formula & symmetry & case & functional & remark & formation energy [eV atom⁻¹] \\
\hline
Hg2 Si1 Te4 & I-42m & - & r²SCAN & - & -0.15 \\
Al2 O7 Sn2 & C2/c & - & PBEsol & - & -2.25 \\
Al3 Ru1 Ta2 & P6_3/mmc & - & mBEEF & - & -0.47 \\
MgGe2O5 & Cmcm & - & r²SCAN & - & -2.11 \\
C3H5AuClN & P2_1/m & - & MACE-MPA-0+D3(BJ) (machine-learned potential) & doubtful: it relaxed to a cell whose proportions differ from the given one's by over 8% & -0.21 \\
Se2 Ti1 & P6_3/mmc & - & PET-MAD-S 1.6 (machine-learned potential) & doubtful: it includes the strain energy of another functional's geometry & -1.17 \\
Ag2 Hg1 Mg3 & P4/mmm & - & r²SCAN-L & - & -0.16 \\
Pt1 S3 Se5 Sn3 & P3m1 & - & LDA & doubtful: it includes the strain energy of another functional's geometry & -0.39 \\
Zn2InSb2 & Fmm2 & - & r²SCAN+SOC & - & 0.01 \\
Al5 As1 P4 & R-3m & - & HSE06 & - & -0.36 \\
Ga5B3N7Sb & P3m1 & - & HSE06 & doubtful: it includes the strain energy of another functional's geometry & -0.30 \\
C16H20S2 & P-1 & - & HSE06+D3(BJ) & doubtful: the cell isn't fully relaxed & -0.10 \\
Ag3 Al5 Ir1 Pt1 & P4mm & - & r²SCAN+rVV10 & doubtful: it includes the strain energy of another functional's geometry & -0.39 \\
In1 Mg2 Y3 & Cmmm & - & MACE-MPA-0 (machine-learned potential) & - & -0.27 \\
Ba1 In5 Ir2 & Immm & - & PBEsol & - & -0.32 \\
Cr1 Pt14 V1 & Imm2 & - & r²SCAN & - & -0.15 \\
Cd3 Pb1 S1 Se3 & P3m1 & - & PET-OMAD-S (machine-learned potential) & - & -0.49 \\
Hf1 Se3 Ta1 Te1 & Pm & - & rVV10 & - & -0.84 \\
Bi2 Cs2 Pt1 & Cmcm & - & r²SCAN & - & -0.49 \\
Cu1 In1 O6 Sn2 & R3 & - & WC & doubtful: it includes the strain energy of another functional's geometry & -1.42 \\
Ga1 In1 Te2 & I4/mcm & - & PBEsol & - & -0.27 \\
Mn5 Te4 & I4/m & in the ferromagnetic phase & GAM & doubtful: it includes the strain energy of another functional's geometry & -0.13 \\
Pb1 Te5 Zn4 & I4/mmm & - & SCAN & - & -0.12 \\
Bi1 Lu1 O4 & I4_1/a & - & BEEF-vdW & - & -2.04 \\
P13C2 & R-3m & - & LAK & - & 0.91 \\
Ga3 Ir4 Zn1 & P4/mmm & - & SCAN+rVV10 & doubtful: it includes the strain energy of another functional's geometry & -0.40 \\
F5 Pb1 Sb1 & Cc & - & PET-MAD-S 1.6 (machine-learned potential) & doubtful: it includes the strain energy of another functional's geometry & -2.54 \\
V6NO & R-3 & - & vdW-DF-cx & doubtful: it includes the strain energy of another functional's geometry & -0.98 \\
Al5 As7 P1 Sb3 & Pm & - & PBEsol & - & -0.09 \\
CoPd2NiSi4 & Pm & - & LDA & doubtful: it includes the strain energy of another functional's geometry & -0.60 \\
Al5 As2 Bi2 N1 & R3m & - & PBEsol & - & -0.05 \\
C2H5N3S3 & Cc & - & r²SCAN+D3(BJ) & - & -0.01 \\